compound & symmetry & method & remark & CBM effective mass [m_0] \\
\hline
MgP2 & Pna2_1, no. 33 & r2SCAN meta-GGA & - & 0.50 \\
AgCd2GaSe4 & I-42m, no. 121 & DFT-LDA & doubtful: the gap is so narrow that the bands may be inverted & 0.03 \\
GaAl4N5 & I-4, no. 82 & rMS-RPBEl & doubtful & 0.37 \\
CsTlIn2Cl4 & P2/m & DFT (PBEsol) & doubtful & 0.42 \\